Calculated properties

## HfTiNi2Si2 in R3m, #160, (0001) in-plane biaxial strain of -1%
DFT-r2SCAN results
hole mass (harmonic mean over directions): 0.806 m_e
energy relative to the unstrained cell: 3.395 meV/atom
mean in-plane stress, positive in tension: -3.481 GPa

## SrMgLa2O5 in Immm, #71
TASK results
hole mass (harmonic mean over directions): 1.520 m_e